Computed values

Crystal, Case, Method, Remark, Result
the Σ7 (321)[-111] symmetric tilt grain boundary in rock-salt MgO, -, DFT (r2SCAN), not checked against measurements, grain boundary energy 2.568 J/m²; excess volume per area 0.53 Å
O vacancy near the interface of the (001) face of monoclinic HfO2 on amorphous SiO2, d = 1.5 Å from interface 1 into m-HfO2, DFT (r2SCAN), one site in one model; the same calculation in HSE06 missed its lab check, transition level above valence band of monoclinic HfO2 (+2/+1) 2.59 eV; transition level above valence band of monoclinic HfO2 (+1/0) 3.27 eV
gaseous Ru(CO)2(CNMe), name: dicarbonyl(methyl isocyanide)ruthenium, B2GP-PLYP-D3(BJ)//ωB97X-D3(BJ), not checked against measurements, vertical ionization energy 6.90 eV; adiabatic ionization energy 6.85 eV; vertical electron affinity 0.91 eV; adiabatic electron affinity 1.30 eV; anion vertical detachment energy 1.98 eV
clean (001) surface of germanium with 2×1 periodicity, "reaction GaCl(g) → GaCl* (adsorption of a growth species), surface supercell of 2.56 nm²", HSE06-D3(BJ)//r2SCAN+rVV10, not checked against measurements, adsorption energy (negative if bound) -1.43 eV
the gas-phase dissociative electron attachment e⁻ + Ru(allyl)Br → Ru(allyl)⁻ + Br, -, B2GP-PLYP-D3(BJ)//ωB97X-D3(BJ), not checked against measurements; a ground state's spin is unsure; lacks the spin-orbit correction, thermochemical threshold energy at 0 K 3.38 eV
second transition state in the aqueous cleavage of the Si-Si bond of Si(OH)3-SiH3 (a cluster model of silicon) by OH⁻, "no further explicit waters, etchant at 1 mol/L, associative path; at this point: Si-Si breaks", ωB97M-V/SMD//B3LYP-D4, -, Si-Si Wiberg bond order (bond to the leaving group) 0.45; intrinsic atomic orbital charge on the central Si 1.76 e; intrinsic atomic orbital charge on the leaving Si -0.13 e
clean Si(001)-2×1 at an in-plane strain of +1.5%, "reaction S (adatom) + Si (top layer) → S (top layer) + Si (adatom) (an adatom's exchange into the top layer), surface supercell of 2.44 nm²", r2SCAN+rVV10, a bare dimer is flat rather than buckled in some state; a structure isn't fully relaxed; its electronic state is in doubt; on this stretched face a flat dimer may be lower, zero-point correction to the activation barrier -0.05 eV
isolated Be⁰–Au⁰ atom pair, "b = 0 trajectory on the lowest electronic state found, as a function of relative translational energy", scalar-relativistic CCSD(T), not checked against measurements, distance of closest approach (at 1 eV) 1.552 Å; distance of closest approach (at 3 eV) 1.459 Å; distance of closest approach (at 10 eV) 1.280 Å; distance of closest approach (at 30 eV) 1.065 Å; distance of closest approach (at 100 eV) 0.820 Å; distance of closest approach (at 300 eV) 0.598 Å